Simulation summary

According to r²SCAN+D3(BJ)-ATM, a (11-20)-oriented InAl3As2Sb2 surface (R3m) (4.3 Å slab) has a surface energy of 0.61 J/m².